Calculations on Ba4SSe3 (Cmmm) (-2.4% biaxial strain parallel to (100)) with r2SCAN yield a static permittivity of 12.2.
With r2SCAN, we obtain for Br4CuGa (C2) a lattice constant a of 8.205 Å, a lattice constant b of 10.63 Å, a lattice constant c of 5.802 Å, a density of 4.202 g/cm³, a mean distance to the nearest neighbour of 2.371 Å and a mean distance from Cu to its 4 nearest neighbours of 2.444 Å.
Calculations on Ni5Au (P4/mmm) with HSE06 (remark: doubtful) yield a volume of 12.5 Å³ per atom.
Calculations on Hg2Mg2Se3Te (P3m1) (+2% biaxial strain parallel to (0001)) with HSE06 yield a theoretical band gap of 0.81 eV.
Calculations on Mg5SSe4 (Immm) with PBEsol yield a volume of 19.6 Å³ per atom.
Calculations on Mn3Nb2Ti (P4/mmm) with r2SCAN yield a lowest optical phonon at the zone centre (negative if imaginary) of 102.3 cm⁻¹.
With r2SCAN, we obtain for AgPd (I41/amd) a resistivity at 300 K of 2.9 μΩ cm.
With r2SCAN+D3(BJ), we obtain for Au2MgO4Si (C2/m) (remark: doubtful) a mean electronic relative permittivity of 7.908 and a long-wavelength refractive index (mean over directions) of 2.812.
With LDA, we obtain for CsK3H4 (I4/mmm) (+2.4% biaxial strain in the (001) plane) a volume of 23.8 Å³ per atom.
With r2SCAN, we obtain for AlCNb2 (Cm) a volume of 14.5 Å³ per atom.
Calculations on SrNiP (P-6m2) (on the lattice of SrPtP) with r2SCAN yield a lowest optical phonon at the zone centre (negative if imaginary) of 112.7 cm⁻¹.
With BEEF-vdW, we obtain for ZrCuAg2 (I4/mmm) a density of states within about 0.2 eV of the Fermi level of 0.695 states/eV per atom and a mean Fermi velocity of 3.457 10⁵ m/s.
With r2SCAN, we obtain for Hg6ZnS2Se5 (R3m) (on the lattice of Cd6ZnS2Se5) (remark: without LO-TO splitting) a top optical phonon of 268 cm⁻¹.
Calculations on LaO6Sr2Ta (C2/m) with HSE06 yield an energy of formation of -3.18 eV per atom.
Calculations on Nb3Ti (P4/nmm) with r2SCAN yield a density of states within about 0.2 eV of the Fermi level of 1.639 states/eV per atom.
Calculations on MgSe4Zn3 (P-43m) with PET-MAD-S 1.6 (machine-learned potential) (remark: without LO-TO splitting) yield a top optical phonon of 304 cm⁻¹.
Calculations on NiSbSn (R-3m) with PET-OMat-S (machine-learned potential) yield an elastic constant C44 of 27.89 GPa, a Poisson's ratio (Hill average) of 0.398, a longitudinal speed of sound in a polycrystal of 3.567 km/s, a transverse speed of sound in a polycrystal of 1.470 km/s and an elastic Debye temperature of 178.7 K.
With HSE06, we obtain for AgLaNi4 (F-43m) a density of states within about 0.2 eV of the Fermi level of 0.451 states/eV per atom.
With PET-OMAD-S (machine-learned potential), we obtain for B2GaInN4 (I-42m) (at 1.5 GPa) a mean lattice thermal conductivity at 300 K of 36.28 W/(m K), a lattice thermal conductivity across the c axis at 300 K of 37.10 W/(m K), a lattice thermal conductivity along the c axis at 300 K of 34.65 W/(m K) and a mean lattice thermal conductivity at 300 K with a single isotope of each element of 37.01 W/(m K).
Calculations on AlBeN2PSi (Cc) with PET-OMat-S+D3(BJ) (machine-learned potential) yield a volume of 11.2 Å³ per atom.
With LDA, we obtain for BaZn (P4/mmm) a density of states within about 0.4 eV of the Fermi level of 0.834 states/eV per atom.
With PBEsol, we obtain for AgBSe2 (C2/m) a volume of 19.6 Å³ per atom.
Calculations on SrCa3Ag6Ge2 (R3m) with HSE06 yield a density of states within about 0.4 eV of the Fermi level of 0.325 states/eV per atom.
Calculations on AsGa (P42/mnm) (+2.4% biaxial strain parallel to (001)) with HSE06 yield a strain normal to the (001) plane of -1.137 %.